First-principles data

MgZr2O5 (space group Cmcm, #63)
functional: DFT-r2SCAN
heat of formation: -3.50 eV/atom

Hf3GeO8 (space group I-42m)
functional: DFT-HSE06
static dielectric constant ε0: 21.7